* TiIrGe (titanium iridium germanide) [Pnma, orthorhombic], (001) facet, 11.0 Å film: r2SCAN meta-GGA surface formation energy 2.21 J/m^2
* Mn-Fe-Co-Ni compound MnFe2Co8Ni [Cmm2, orthorhombic], (010) facet, 10.5 Å film: HSE06 hybrid DFT (remark: doubtful: it includes the strain energy of another functional's geometry) surface formation energy 1.45 J/m^2
* Hf6CN5(100) surface [C2/m, monoclinic], 13.5 Å film: MACE-MPA-0 (machine-learned potential) surface formation energy 1.27 J/m^2
* ZnO (zinc oxide) [Pbca, orthorhombic], (010) facet, 9.6 Å film: r2SCAN+D4 surface formation energy 1.08 J/m^2
* CdMgSSe(010) surface [Cm, monoclinic], 6.3 Å film: HISS (remark: doubtful: it includes the strain energy of another functional's geometry) surface formation energy 0.48 J/m^2
* Cs4RhO4 (cesium rhodium oxide) [I4/m, tetragonal], (100) facet, 4.3 Å film: r2SCAN meta-GGA (remark: not the ground state) surface formation energy 0.35 J/m^2
* Y6AsSe5(010) surface [C2/m, monoclinic], 18.1 Å film: HSE06 hybrid DFT (remark: doubtful: it includes the strain energy of another functional's geometry) surface formation energy 0.86 J/m^2
* Zr-Au compound ZrAu3 [Pmmn, orthorhombic], (100) facet, 12.0 Å film: HSE06 hybrid DFT (remark: doubtful: it includes the strain energy of another functional's geometry) surface formation energy 1.39 J/m^2
* VNiGe (vanadium nickel germanide) [Pnma, orthorhombic], (110) facet, 9.3 Å film: HSE06 hybrid DFT (remark: doubtful: it includes the strain energy of another functional's geometry) surface formation energy 2.16 J/m^2
* Hf-Rh-Pd-Al compound Hf3Rh2PdAl3 [P-62m, hexagonal], (10-10) facet, 18.5 Å film: PET-OMat-S (machine-learned potential) surface formation energy 1.85 J/m^2
* Ca-Rh-Cu compound Ca3RhCu [Pmmn, orthorhombic], (001) facet, 12.9 Å film: GAM surface formation energy 0.65 J/m^2
* B2 USb(110) surface, 10.4 Å film: rVV10 surface formation energy 0.95 J/m^2
* InSbSe3(100) surface [Pnma, orthorhombic], 10.1 Å film: DFT-LDA (remark: doubtful: it includes the strain energy of another functional's geometry) surface formation energy 0.55 J/m^2
* Ir-Co-Ni compound IrCo3Ni2 [P3m1, trigonal], (11-20) facet, 7.7 Å film: HISS (remark: doubtful: it includes the strain energy of another functional's geometry) surface formation energy 1.55 J/m^2
* WTaAs3 (tungsten tantalum arsenide) [C2/m, monoclinic], (100) facet, 22.1 Å film: DFT (PBEsol) surface formation energy 0.84 J/m^2
* Ag2SbS3(100) surface [Imm2, orthorhombic], 9.2 Å film: DFT-LDA (remark: doubtful: it includes the strain energy of another functional's geometry) surface formation energy 0.26 J/m^2